First-principles data

[CCSD(T)//ωB97X-D3(BJ)] the gas-phase dissociative ionization e⁻ + pyrrole → C4H4N (SMILES C1=C[N]C=C1) + H⁺ + 2 e⁻: thermochemical threshold energy at 0 K = 17.62 eV
[r²SCAN-D4//ωB97X-D3(BJ)] gas-phase C2H4⁺ formation via e⁻ + LaCl3(C2H4) → LaCl3 + C2H4⁺ + 2e⁻ (remark: not checked against measurements): thermochemical threshold energy at 0 K = 10.83 eV